Simulation summary

Task: estimate the r²SCAN result for the lanthanum platinum palladium phosphide La2PtPdP2 (space group No. 187) (-2% biaxial strain in the (0001) plane).
Answer: average volume per atom 20.8 Å3/atom